r²SCAN gives Ba2In [I4/mcm, no. 140] a frequency of the lowest Γ-point optical mode (negative values denote imaginary frequencies) of -54.67 cm⁻¹.
r²SCAN predicts that Ca2PF [Pmmn, no. 59] (+3% biaxial strain in the (001) plane) has a frequency of the lowest Γ-point optical mode (negative values denote imaginary frequencies) of 88.66 cm⁻¹.